First-principles data

Within r2SCAN meta-GGA, vanadium (V, which isn't a vacancy) on Zr's site in monoclinic ZrO2 in P21/c (net spin 1 μB at charge 0 and 2 μB at charge -1) (remark: the host also self-traps holes; from an extrapolated curve; such barriers missed their lab check, and real ones can be far lower) is found to have a ΔEb for hole capture, q = -1 (classical, from potential energy curves along the configuration coordinate) of 0.42 eV. A defect pair of S replacing O and a H interstitial in m-HfO2 (O site in a shell of 3 Hf, mean radius 2.08 Å, charge states 0 and -1 with net moments of 1 μB and 0 μB respectively) was studied in HSE06 hybrid DFT (remark: one charge is never the lowest (negative U); the host also self-traps holes; from an extrapolated curve; such barriers missed their lab check, and real ones can be far lower), where its ΔEb for hole capture, q = -1 (classical, from potential energy curves along the configuration coordinate) equals 0.44 eV.